DFT results

Within DFT-HSE06, orthorhombic Al$_3$NbRu$_4$ (Cmmm, #65) (biaxially strained by -1.6% in the (100) plane) is found to have a density of states within about 0.2 eV of the Fermi level of 0.234 states/eV per atom, an energy relative to the unstrained cell of 10.96 meV/atom and a mean in-plane stress, positive in tension of -8.242 GPa.

Zn2Al2S2Se3 (P-3m1) was studied in DFT (LDA), where its formation energy equals -0.78 eV/atom.

trigonal Cl$_6$HgRbTl (P312, #149) was studied in DFT-r2SCAN, where its shear modulus (Hill average) equals 4.18 GPa, its Young's modulus (Hill average) equals 11.48 GPa, its elastic constant C11 equals 30.77 GPa, its elastic constant C12 equals 19.96 GPa and its elastic constant C13 equals 11.59 GPa.

Within r²SCAN+rVV10, Pt2SSeTe2 (R3m, rhombohedral) is found to have a density of states within about 0.2 eV of the Fermi level of 0.423 states/eV per atom, an elastic constant C11 of 66.89 GPa, an elastic constant C12 of 54.69 GPa, an elastic constant C13 of 22.64 GPa, an elastic constant C33 of 57.47 GPa and an elastic constant C44 of 6.60 GPa.